Simulation summary

Task: estimate the HSE06 result for Ni5In [Cmmm] (remark: doubtful: it includes the strain energy of another functional's geometry).
Answer: formation energy -0.06 eV/atom

Q: What does r2SCAN+D4 give for the neutral O vacancy in ThOHCl [R-3m] (supercell of 32 atoms)?
A: The calculated widest gap near the Fermi level is 2.998 eV and the calculated gap between filled and empty levels is 0.847 eV.